Calculated properties

compound, case, functional, "r(Ga–F) (newly formed bond, product) [Å]", "r(N–H) (newly formed bond, product) [Å]"
"GaN(10-10), with one F on each top Ga and one H on each top N", "etch step *GaF + *NH + HF(g) + H2O(g) → *GaF-F + *NH-H + H2O(g) (HF splitting its H-F bond over GaF and NH, with H2O as the proton's relay), 0.99 nm² cell", r²SCAN+rVV10, 1.83, 1.03